DFT results

monoclinic ZrO₂ (space group P2₁/c), complex of substitutional fluorine on the oxygen site and substitutional scandium on the zirconium site, charge +1, spin 1/2, on the O site with 3 Zr at a mean 2.09 Å, about C1 symmetry, nucleus: Zr with 7 O at 2.04 to 2.26 Å, 2.26 Å from the atom with the most spin by r²SCAN on HSE06 geometries (remark: the isotropic part is numerically unsure by about 3 MHz; the isotropic part lacks core polarization; in a test radical the isotropic part was over 25% off the all-electron value) => ⁹¹Zr Fermi contact term A_iso 8.05 MHz